{"compound": "SrGe2VO6", "space_group": "C2/c", "method": "HSEsol", "formation energy [eV per atom]": -2.30}
{"compound": "orthorhombic MnFe3B5", "space_group": "#63", "method": "r2SCAN", "bulk modulus [GPa]": 234}